DFT results

Calculations on neutral antisite P on the Sb sublattice (P(Sb)) in Ca2Sc2Sb2P (I4/mmm) (35-atom cell, chemical potentials of the pure elements) with DFT-LDA (remark: doubtful: it includes the strain energy of another functional's geometry) yield a defect formation energy of 0.39 eV.
With HSE06+D3(BJ), we obtain for neutral antisite Se on the Te sublattice (Se(Te)) in HfTiSe2Te2 (P-3m1) (54-atom cell, chemical potentials of the pure elements) (remark: doubtful: it includes the strain energy of another functional's geometry) a defect formation energy of -0.75 eV.